First-principles data

According to HSE06+D3(BJ), a substitutional Sr impurity at the In site (Sr_In) (site 1 of 2) in gamma-indium monoselenide (R3m) (1 in every 14 substituted) (remark: doubtful: it includes the strain energy of another functional's geometry) has a ΔE_sub of -1.21 eV.